Simulation summary

r2SCAN+rVV10 with HSE06 band edges gives a rhenium atom occupying an indium lattice site (Re_In) in zinc-blende InAs [F-43m] (in the growth that favours it most) a formation energy with the Fermi level at midgap of 2.40 eV. r2SCAN+rVV10 with HSE06 band edges predicts that O on S's site in 2H-SnS2 [P-3m1] (in the growth that favours it most) has a formation energy with the Fermi level at midgap of 0.71 eV. r2SCAN+rVV10 with HSE06 band edges predicts that Pr on Sc's site in Sc2TeSe2 [Immm] (in the growth that favours it most) has a formation energy with the Fermi level at midgap of 0.83 eV. r2SCAN with HSE06 band edges gives a magnesium atom occupying an aluminum lattice site (Mg_Al) in strontium aluminum sulfide (SrAl2S4) [Fddd] (site 32h at 0.08 0.3 0.25, in the growth that favours it most) (remark: further charges may be stable) a formation energy with the Fermi level at midgap of 0.04 eV. r2SCAN with HSE06 band edges gives a phosphorus atom occupying a silicon lattice site (P_Si) in ordered Ba1.5Ca0.5Si [Ibam] (in the growth that favours it most) (remark: further charges may be stable) a formation energy with the Fermi level at midgap of -0.01 eV. r2SCAN+rVV10 with HSE06 band edges gives a nitrogen atom occupying a selenium lattice site (N_Se) in Ba3P2Se8 [P21/c] (site 4e at 0.12 0.55 0.15, in the growth that favours it most) (remark: further charges may be stable) a formation energy with the Fermi level at midgap of 2.29 eV. r2SCAN with HSE06 band edges predicts that a chlorine atom occupying a selenium lattice site (Cl_Se) in Ba2B4Se13 [P21/c] (site 4e at 0.46 0.23 0.94, in the growth that favours it most) has a formation energy with the Fermi level at midgap of 1.06 eV. r2SCAN with HSE06 band edges gives Cr on Cu's site in Cu2CdSiTeSe3 [Cm] (in the growth that favours it most) a formation energy with the Fermi level at midgap of 1.45 eV.